{"formula": "tetragonal Mg₂LaSi₂", "sg": "P4/mmm", "case": "lead dopant on a silicon site (Pb_Si), 1 in 16", "xc": "DFT-PBEsol", "density of states within about 0.4 eV of the Fermi level [states/eV per atom]": 0.352}